(11-20)-oriented Sc4PdZnGa2 surface [No. 166], 9.3-Å-thick slab by DFT-PBEsol => WF 3.7 eV